Simulation summary

Task: estimate the DFT-r2SCAN result for Ba₃Pd₄P₄ (P1).
Answer: mean atomic volume 26.4 Å3/atom

Task: estimate the r2SCAN+rVV10 result for NiThTe (P-3m1).
Answer: mean atomic volume 27.5 Å3/atom